Computed values

When the H_i-H_i complex in α-quartz O2Si in P3221, No. 154 (charge -1, spin 1/2, about C2 symmetry, nucleus: O with 2 Si at 1.60 to 1.61 Å, 2.4 Å from the atom with the most spin, mean of 2 alike) is calculated with DD-PBE0 on HSE06 geometries (remark: this charge is never the stable one), the ¹⁷O isotropic hyperfine coupling constant is -10.2 MHz, the oxygen-17 anisotropic hyperfine constant b, defined by A∥ = a + 2b is -1.41 MHz, the electric quadrupole interaction constant eQV_zz/h of O-17 is -5.68 MHz and the Voronoi spin population of the atom is 0.008 electrons.

When the gas-phase dissociative electron attachment e⁻ + Mo(NtBu)Me2 → Mo(NtBu)Me⁻ + CH3 is calculated with PBE0-D3(BJ)//ωB97X-D3(BJ) (remark: not checked against measurements), the 0 K thermochemical limit for the reaction is 1.94 eV.

When Na_Ga in beta-Ga2O3 in C2/m, No. 12 (on the 4i site with 6 O neighbours at a mean 1.99 Å) is calculated with HSE06, the luminescence band width at room temperature for capture of an electron by the defect with charge -1 is 0.69 eV.

We ran r²SCAN+rVV10 on a proton bound to O at the 180° domain wall on (010) in polar orthorhombic (Pca21) Hf0.5Zr0.5O2 (with the tetragonal pattern kept and the polar layers in register, cations ordered in planes that alternate along c, charge +1, defect at (0.25, 0.75, 0.25) of the non-polar parent's cell, 3-fold O site, one defect per 53 Å² of wall, wall moving with oxygen staying in its cation tetrahedron) (remark: not checked against measurements) and found that its domain-wall motion barrier without the defect, for the same wall area is 0.141 eV.

When the 12 Ga atoms in amorphous oxide with a metal composition of In:Ga:Zn = 1:1:4 (defect-free, quenched sample 3) is calculated with HSE06 on r²SCAN geometries (remark: such values missed their lab check; a learned potential made the glass), the mean absolute C_Q(⁷¹Ga) (all sites) is 14.4 MHz and the magnitude of the ⁷¹Ga quadrupole coupling constant C_Q averaged over the 10 atoms with 4 O nearest neighbors is 13.3 MHz.

We ran ωB97M-V//ωB97X-D3(BJ) on the gas-phase reaction PO(OH)2⁻ → PO(OH)⁻ + OH (remark: not checked against measurements) and found that its 0 K dissociation energy is 4.47 eV.

When interstitial H atom in the vicinity of the a-Al2O3/a-InGaZnO4 interface (4.5 Å into the amorphous InGaZnO4 from interface 1, bonded to 1 O at charge +1, bonded to 1 Ga at charge -1) is calculated with HSE06 (remark: one site in one model; a metastable level; the glass itself may hold the carrier; the H stays a proton, with its electrons on the stack's own atoms; this method missed its lab check; includes rebonding), the unrelaxed trap level (-1 → 0, initial-state geometry) above the valence band top of amorphous InGaZnO4 is 0.08 eV, the reorganisation energy released in charge state 0 after vertical charge transition from -1 is 2.13 eV and the ΔQ (0/-1) is 13.1 amu^½ Å.

When a vacancy of N next to interstitial H in beta-Si3N4 in P63/m (charge +2, on the N site with 3 Si at 1.73 Å, atom: Si with 3 N at 1.66 Å, 2.4 Å from the defect) is calculated with r2SCAN, the ground-state Bader charge of Si is 2.96 e and the Δq_Bader(Si) relative to the pristine bulk is -0.12 e.

When the ligand transfer O* + SiF4 → O-SiF3* + F*, which hands F to a top Hf atom (originally bonded to 5 O) on bare amorphous HfO2 (1.19 nm² cell) is calculated with r²SCAN+rVV10 (remark: not checked against measurements; no saddle was found; one patch of a glass that a learned potential made; the barrier from the intact adsorbed state is unknown), the activation barrier relative to the initial state is 0.00 eV.

When Mg-Zr co-doped wurtzite AlN with 8.33% Mg and 8.33% Zr on the cation sites ((0001) film at -3% biaxial strain, one quasi-random Al40Mg4Zr4N48 cell) is calculated with r²SCAN+rVV10 (remark: this method missed its lab check), the thickness coupling coefficient kt² is 4.6 %.

When solid Ga(C4H10O)Cl3 (C4H10O has SMILES CCOCC) (molecular crystal, space group P21/c, 4 formula units per primitive cell, hypothetical packing copied from the Al analogue) is calculated with PBE0-D4//rev-vdW-DF2 (remark: the same calculation in rev-vdW-DF2 missed its lab check on differences between like compounds), the electronic energy change on sublimation (no vibrational terms) is 89.5 kJ/mol, the ΔH_subl at T = 298 K is 85.2 kJ/mol and the D4 term of the sublimation energy excluding zero-point and thermal effects is 74.4 kJ/mol.

We ran PBEsol ΔSCF on r²SCAN geometries on the Li_Zn-Mg_Zn complex in monoclinic GaInO4Zn in P2/m, No. 10 (Ga and Zn ordered in rows, charge -1, atom: O with 2 Ga at 1.87 Å, 1 Li at 2.03 Å and 1 Mg at 2.15 Å, 2.0 Å from the defect) (remark: such values missed their lab check) and found that its O 1s binding energy shift with respect to the corresponding site in the pristine bulk is -0.62 eV and its O 1s binding energy minus its site-averaged value in the defect-free lattice is -0.36 eV.

When NbCl5 adsorbed on Ru(0001), with a quarter layer of O in hcp hollows (2×2) (coverage 0.99 per nm², intact) is calculated with rev-vdW-DF2, the closest bonding distance of adsorbate Nb to surface O is 2.04 Å.

When MoBr3 adsorbed on Mo(110) precovered with 5.3 Br per nm² (1.12 nm² cell) is calculated with rev-vdW-DF2, the adsorbate net charge from Bader charge analysis is -0.86 e, the change in surface work function after adsorption is 0.63 eV and the highest harmonic vibrational frequency of the adsorbate is 260 cm⁻¹.

We ran CCSD(T)//ωB97X-D3(BJ) on the gas-phase dissociative ionization e⁻ + InH(NMe2) → In(NMe2) + H⁺ + 2 e⁻ (remark: not checked against measurements) and found that its 0 K thermochemical limit for the reaction is 14.63 eV.

We ran RPBE on rescaled r²SCAN geometries on C hopping between interstitial positions in cubic Pd in Fm-3m, No. 225 (remark: the same calculation in r2SCAN missed its lab check on diffusivities; run without spin, though r2SCAN would give the crystal moments) and found that its migration barrier for 3D diffusion without ZPE correction is 1.16 eV and its activation energy for three-dimensional migration including r2SCAN zero-point energy is 1.15 eV.